First-principles data

compound & system & theory & remark & result \\
\hline
splitting of surface-bound PO into adsorbed oxygen and phosphorus atoms on Rh(100) & - & harmonic transition-state theory on optB88-vdW//rev-vdW-DF2 & the same calculation in rev-vdW-DF2 missed its lab check on barriers & 200 °C forward rate constant, log10(k/s⁻¹) -3.3; 300 °C forward rate constant, log10(k/s⁻¹) -0.5; 400 °C forward rate constant, log10(k/s⁻¹) 1.5; log10(k_rev/s⁻¹) at 300 °C, per site at unit coverages -0.3 \\
reaction HI* → H* + I* on Mo(110) precovered with 2.3 (Cp) per nm² & cell cross-section 1.75 nm^2 & harmonic transition-state theory on r2SCAN+rVV10//rev-vdW-DF2 & the same calculation in rev-vdW-DF2 missed its lab check on clean surfaces' barriers; the saddle is mainly another motion than the bond's breaking & 200 °C forward rate constant, log10(k/s⁻¹) 12.6; 300 °C forward rate constant, log10(k/s⁻¹) 12.7; 400 °C forward rate constant, log10(k/s⁻¹) 12.7; log10(k_rev/s⁻¹) at 300 °C, per site at unit coverages -11.2 \\
HCO(ads) → CO(ads) + H(ads) on Al-terminated NiAl(100) & - & harmonic transition-state theory on r2SCAN+rVV10//rev-vdW-DF2 & the same calculation in rev-vdW-DF2 missed its lab check on barriers & 200 °C forward rate constant, log10(k/s⁻¹) -4.9; 300 °C forward rate constant, log10(k/s⁻¹) -1.7; 400 °C forward rate constant, log10(k/s⁻¹) 0.6; log10(k_rev/s⁻¹) at 300 °C, per site at unit coverages 1.4 \\
the reaction CH2CHCH2* → CH2CHCH* + H* on Ir(100) & - & harmonic transition-state theory on optB88-vdW//rev-vdW-DF2 & the same calculation in rev-vdW-DF2 missed its lab check on barriers & 200 °C forward rate constant, log10(k/s⁻¹) 10.0; 300 °C forward rate constant, log10(k/s⁻¹) 10.6; 400 °C forward rate constant, log10(k/s⁻¹) 11.0; log10(k_rev/s⁻¹) at 300 °C, per site at unit coverages 7.3 \\
cleavage of AlHCl* into AlH* and Cl* on Al/Cu-terminated η2-CuAl(001) (setting with b shortest and a longest) & - & harmonic transition-state theory on optB88-vdW//rev-vdW-DF2 & the same calculation in rev-vdW-DF2 missed its lab check on barriers; the saddle has no imaginary mode on a rigid slab & 200 °C forward rate constant, log10(k/s⁻¹) 9.0; 300 °C forward rate constant, log10(k/s⁻¹) 9.5; 400 °C forward rate constant, log10(k/s⁻¹) 9.9; log10(k_rev/s⁻¹) at 300 °C, per site at unit coverages 8.4 \\
reaction Ru(C6H6)(chd)* → Ru(cyclo[CH2CHCHCHCHCH])(C6H6)* + H* on Al-terminated RuAl(100) precovered with 1.9 CH3CH(CH2)CH3 per nm² & 1.61 nm² cell, chd: 1,3-cyclohexadiene & harmonic transition-state theory on optB88-vdW//rev-vdW-DF2 & the same calculation in rev-vdW-DF2 missed its lab check on clean surfaces' barriers; may be too fast, as any rise to the separated fragments isn't counted & 200 °C forward rate constant, log10(k/s⁻¹) 2.0; 300 °C forward rate constant, log10(k/s⁻¹) 3.9; 400 °C forward rate constant, log10(k/s⁻¹) 5.3; log10 of the reactive sticking coefficient at 300 °C, neglecting site blocking by the layer -5.7 \\
reaction Ru(CH3)Cp(CO)2* → Ru(CH3)Cp(CO)* + CO* on Ru(0001) precovered with 7.5 NH per nm² & cell cross-section 1.59 nm^2 & harmonic transition-state theory on r2SCAN+rVV10//rev-vdW-DF2 & the same calculation in rev-vdW-DF2 missed its lab check on clean surfaces' barriers; the layer has a lower arrangement that the search missed; may be too fast, as any rise to the separated fragments isn't counted & 200 °C forward rate constant, log10(k/s⁻¹) 10.2; 300 °C forward rate constant, log10(k/s⁻¹) 10.6; 400 °C forward rate constant, log10(k/s⁻¹) 10.9; log10 of the reactive sticking coefficient at 300 °C, neglecting site blocking by the layer 0.0 \\
H2O* → OH* + H* on the Si-terminated MnP-type RhSi(011) surface (b < a < c setting) with 12.6 Si nm⁻² preadsorbed & cell cross-section 1.58 nm^2 & harmonic transition-state theory on optB88-vdW//rev-vdW-DF2 & the same calculation in rev-vdW-DF2 missed its lab check on clean surfaces' barriers; the surface itself rearranges; the layer rearranges into a higher form than its reference, and a lower one may exist; the search may have missed a lower arrangement of the layer & 200 °C forward rate constant, log10(k/s⁻¹) 12.3; 300 °C forward rate constant, log10(k/s⁻¹) 12.4; 400 °C forward rate constant, log10(k/s⁻¹) 12.5; log10(k_rev/s⁻¹) at 300 °C, per site at unit coverages 1.8; log10 of the reaction probability per gas-surface collision at 300 °C -0.3 \\
SiH3CH3(ads) → SiH2CH3(ads) + H(ads) on TiSi2(111) (C54 phase, Si termination, Br precoverage 8.8 nm⁻²) & cell cross-section 1.36 nm^2 & harmonic transition-state theory on RPBE//rev-vdW-DF2 & the surface itself rearranges; an adsorbed state may be short-lived; the layer has a lower arrangement that the search missed; the search may have missed a lower arrangement of the layer; may include a further rebuilding of the surface; the layer is metastable; the reactant is unbound in this method, so this means little & 200 °C forward rate constant, log10(k/s⁻¹) -6.7; 300 °C forward rate constant, log10(k/s⁻¹) -3.7; 400 °C forward rate constant, log10(k/s⁻¹) -1.5 \\
the reaction SiHCl3* → SiCl3* + H* on Si-terminated tetragonal MoSi2(112) precovered with 3.6 (Cp) per nm² & 1.65 nm² cell & harmonic transition-state theory on optB88-vdW//rev-vdW-DF2 & the same calculation in rev-vdW-DF2 missed its lab check on clean surfaces' barriers; the barrier may be too high, as the path starts above the reactants' lowest state; the layer rearranges into a higher form than its reference, and a lower one may exist; the search may have missed a lower arrangement of the layer; the barrier may be too low, as DFT didn't follow the whole path; may be too fast, as any rise to the separated fragments isn't counted & 200 °C forward rate constant, log10(k/s⁻¹) -4.7; 300 °C forward rate constant, log10(k/s⁻¹) -1.7; 400 °C forward rate constant, log10(k/s⁻¹) 0.4; log10 of the reactive sticking coefficient at 300 °C, neglecting site blocking by the layer -13.8 \\
surface reaction Al(C2H5)3I* + Cu* → Al(C2H5)2I* + Cu(C2H5)* on θ-CuAl2(101) with a mixed Al/Cu surface termination & - & harmonic transition-state theory on rev-vdW-DF2 & this method missed its lab check on barriers; a lower path, on which other bonds change too, may exist; only an estimate, as no saddle converged & base-10 logarithm of the per-site forward rate constant in s⁻¹ at 200 °C and unit coverages 6.6; base-10 logarithm of the per-site forward rate constant in s⁻¹ at 300 °C and unit coverages 7.7; base-10 logarithm of the per-site forward rate constant in s⁻¹ at 400 °C and unit coverages 8.4 \\
CH3CHNCH3* dissociation to CH3CNCH3* and H* on NiSi(010) with mixed Ni/Si termination (indexed with b < a < c) & - & harmonic transition-state theory on rev-vdW-DF2 & this method missed its lab check on barriers & 200 °C forward rate constant, log10(k/s⁻¹) 7.2; 300 °C forward rate constant, log10(k/s⁻¹) 8.3; 400 °C forward rate constant, log10(k/s⁻¹) 9.2; log10(k_rev/s⁻¹) at 300 °C, per site at unit coverages 6.7; log10 of the reaction probability per gas-surface collision at 300 °C 0.0 \\
the reaction HfCpCl3* + H* → HfCl3* + CpH* on Hf/N-terminated HfN(100) & - & harmonic transition-state theory on RPBE//rev-vdW-DF2 & the saddle is only one stage's, and another may be higher; DFT didn't follow the whole path & base-10 logarithm of the per-site forward rate constant in s⁻¹ at 200 °C and unit coverages -2.9; base-10 logarithm of the per-site forward rate constant in s⁻¹ at 300 °C and unit coverages -0.1; base-10 logarithm of the per-site forward rate constant in s⁻¹ at 400 °C and unit coverages 1.9; log10(k_rev/s⁻¹) at 300 °C, per site at unit coverages 10.2 \\